{"formula": "Sn2Pb5Si", "sg": "R3m", "xc": "PW91", "calculated bandgap [eV]": 0.0}
{"formula": "ZrNb2N3", "sg": "Immm", "xc": "DFT-LDA", "calculated bandgap [eV]": 0.0}
{"formula": "Zn2SnTe3", "sg": "P3m1", "case": "lattice fixed to that of Zn2GeTe3", "xc": "HSE06@PBE", "calculated bandgap [eV]": 0.6}
{"formula": "TaNbN2", "sg": "Imm2", "case": "+3% (001) biaxial strain", "xc": "HSE06@PBE", "calculated bandgap [eV]": 1.0}
{"formula": "W2Mo2S5Se3", "sg": "Pm", "case": "uniaxially strained by -2.4% along [100]", "xc": "HSE06@PBE", "calculated bandgap [eV]": 1.3}
{"formula": "Ge3Si", "sg": "R3m", "xc": "PBE0@PBE", "calculated bandgap [eV]": 1.5}
{"formula": "Zr2MoN3", "sg": "Immm", "xc": "GGA-PBE", "calculated bandgap [eV]": 0.0}
{"formula": "Hf2Nb2CN3", "sg": "Pm", "xc": "r²SCAN", "calculated bandgap [eV]": 0.0}